According to r2SCAN, rhombohedral Hf2VCr3 [No. 166] has a Curie Weiss temperature of -2400 K.
According to r²SCAN shifted to the HSE06 gap, rhombohedral Zn2Ga2O5 [No. 160] has an onset of direct absorption at 1 per μm of 3.06 eV, a computed onset above band gap of 0.05 eV, an onset of direct absorption at 10 per μm of 4.65 eV, a direct absorption at 589 nm of 0.00 per μm and an efficiency of an ideal solar cell 0.5 μm thick by direct absorption of 3.7 %.
At the r2SCAN level, orthorhombic Mg5Rh6P [No. 71] shows an interband ε2 (0.5 eV) of 45, an interband ε2 (0.75 eV) of 32, an interband ε2 (1 eV) of 29, an interband ε2 (1.25 eV) of 21, an interband ε2 (1.5 eV) of 20 and an interband ε2 (2 eV) of 16.
At the r²SCAN+rVV10 level, hexagonal Cs2K3CuAs2 [No. 194] shows a gap slope with pressure of 104 meV/GPa, a computed gap slope with log volume of -1.88 eV, a computed least direct gap slope with log volume of -2.45 eV and a hydrostatic bulk modulus of 18.0 GPa.